r2SCAN + T-matrix and Boltzmann transport run on monoclinic HfO2 (space group P21/c), N on O's site, threefold O site, charge +4, 1 unpaired electron, N relaxed off the site, like an interstitial beside a vacancy, no free-carrier scattering, 1e20 defects/cm³, averaged over directions (remark: this method missed its lab check on dopants that give free carriers; the defect's scattering is probably a little low; leaves out scattering by the defect's spin or reorientation; the host's anharmonic force constants fit less well than usual) finished: kL (T = 300 K, boundary scattering length 20 nm) = 4.25 W/m-K, kL (T = 300 K, boundary scattering length 100 nm) = 6.16 W/m-K, kL (T = 300 K, boundary scattering length 1000 nm) = 8.42 W/m-K
HSE06 (partly with r2SCAN force constants) + T-matrix and Boltzmann transport run on 3C-silicon carbide, Sn substituting for C (SnC), charge +3, 3 unpaired electrons, no free-carrier scattering, 1e20 defects/cm³ (remark: the same calculation in r2SCAN missed its lab check on dopants that give free carriers; the defect's scattering is probably a little low; leaves out scattering by the defect's spin or reorientation; may not be converged in the phonon mesh; from a small supercell, whose images affect the defect strongly) finished: κL (300 K, defect IFC perturbation only) = 252 W/m-K
HSE06 (partly with r2SCAN force constants) + T-matrix and Boltzmann transport run on zinc-blende GaAs (space group F-43m), Ta on Ga's site, charge +1, 1 unpaired electron, no free-carrier scattering, 1e20 defects/cm³ (remark: the same calculation in r2SCAN missed its lab check on dopants that give free carriers; the defect's scattering is probably a little low; leaves out scattering by the defect's spin or reorientation; from a small supercell, whose images affect the defect strongly; rough, as its distortion may be an artifact of one k-point; the force constants are rough) finished: κL (300 K, defect IFC perturbation only) = 26.1 W/m-K
r2SCAN + T-matrix and Boltzmann transport run on zinc-blende GeSi (space group F-43m), Er on Ge's site, ordered model, charge +1, Er relaxed off the site, no free-carrier scattering, 1e20 defects/cm³ (remark: this method missed its lab check on dopants that give free carriers; the real, disordered material conducts heat much less well; sensitive to a small gap between the defect's levels) finished: kL (T = 300 K, boundary scattering length 20 nm) = 6.48 W/m-K, kL (T = 300 K, boundary scattering length 100 nm) = 11.2 W/m-K, kL (T = 300 K, boundary scattering length 1000 nm) = 16.2 W/m-K
r2SCAN + T-matrix and Boltzmann transport run on zinc-blende boron phosphide (space group F-43m, no. 216), H substituting for P (HP), charge +2, H relaxed off the site, no free-carrier scattering, 1e20 defects/cm³ (remark: this method missed its lab check on dopants that give free carriers) finished: lattice thermal conductivity at 300 K with defect scattering from the mass difference only = 328 W/m-K, κL (300 K, defect IFC perturbation only) = 120 W/m-K
r2SCAN + T-matrix and Boltzmann transport run on wurtzite ZnO (space group P6_3mc, no. 186), K replacing Zn, defect charge -1, conc. 1E20 cm-3, w/o free-carrier scattering, directional avg. (remark: this method missed its lab check on dopants that give free carriers) finished: lattice thermal conductivity at 300 K with defect scattering from the mass difference only = 46.0 W/m-K
PBEsol (partly with r2SCAN force constants) + T-matrix and Boltzmann transport run on wurtzite AlN (space group P63mc), Pd on Al's site, charge -3, no free-carrier scattering, 1e20 defects/cm³ (remark: the same calculation in r2SCAN missed its lab check on dopants that give free carriers; the defect's scattering is probably a little low; from a small supercell, whose images affect the defect strongly; rough, as an atom is too loosely held to be harmonic) finished: lattice thermal conductivity perpendicular to the c axis at 300 K = 96.7 W/m-K, c-axis lattice thermal conductivity κL at 300 K = 98.6 W/m-K
HSE06 (partly with r2SCAN force constants) + T-matrix and Boltzmann transport run on β-gallium(III) oxide (space group C2/m, no. 12), K substituting for Ga (KGa), octahedral Ga site, charge -2, no free-carrier scattering, 1e20 defects/cm³, averaged over directions (remark: the same calculation in r2SCAN missed its lab check on dopants that give free carriers; the defect's scattering is probably a little low) finished: kL (T = 300 K, boundary scattering length 20 nm) = 4.82 W/m-K, kL (T = 300 K, boundary scattering length 100 nm) = 7.29 W/m-K, kL (T = 300 K, boundary scattering length 1000 nm) = 10.7 W/m-K
HSE06 (partly with r2SCAN force constants) + T-matrix and Boltzmann transport run on zinc-blende ZnSe (space group F-43m), In on Zn's site, charge +1, no free-carrier scattering, 1e20 defects/cm³ (remark: the same calculation in r2SCAN missed its lab check on dopants that give free carriers) finished: lattice thermal conductivity at 300 K with defect scattering from the mass difference only = 15.7 W/m-K
r2SCAN + T-matrix and Boltzmann transport run on wurtzite BeO (space group P63mc), P on Be's site, charge +1, no free-carrier scattering, 1e20 defects/cm³, averaged over directions (remark: this method missed its lab check on dopants that give free carriers; the defect's scattering is probably a little low) finished: κL (300 K, defect IFC perturbation only) = 122 W/m-K